Calculated properties

r2SCAN+rVV10 predicts that monoclinic rubidium cerium chloride Rb2CeCl8 (C2/m) has a hole effective mass along the b axis of 3.1 m_0, a hole eff. mass (2° from bc-plane normal) of 4.0 m_0 and a m* of holes at 2° from the c-axis of 14 m_0.
r2SCAN+U gives cubic CaFeCmHfO6 (F-43m) a formation energy of -3.00 eV atom⁻¹.
r2SCAN+rVV10 predicts that triclinic C13H14ClNO7S (P-1) has a formation energy of -0.38 eV atom⁻¹.
r²SCAN predicts that cubic Sc-Ag-Al compound ScAg2Al (Fm-3m) has a color coordinate L* of 72, an a* coordinate in CIELAB color space of 11, a b* of 5 and a C* (CIELAB color) of 12.
r2SCAN+rVV10 predicts that monoclinic ordered Cs0.5K0.5SH (Pm) has an electron mass parallel to the b-axis of 0.39 m_0, an electron effective mass along an axis tilted 17 degrees from [10−1] of 0.42 m_0 and an electron effective mass along an axis tilted 7 degrees from [101] of 0.61 m_0.
r²SCAN predicts that trigonal Cs3Tm(PO4)2 (P-3m1) has an average electron effective mass of 0.52 m_0.
r²SCAN gives orthorhombic vanadium gallium germanide V12GaGe3 (Pmmm) a mean atoms-in-molecules (AIM) charge on V of 0.45 e, a mean atoms-in-molecules (AIM) charge on Ga of -1.17 e and a mean atoms-in-molecules (AIM) charge on Ge of -1.41 e.
r²SCAN predicts that Ca2Pd2Hg (Immm) has an ε_1 at 633 nm of -5.2 and an ε_2 at 633 nm of 11.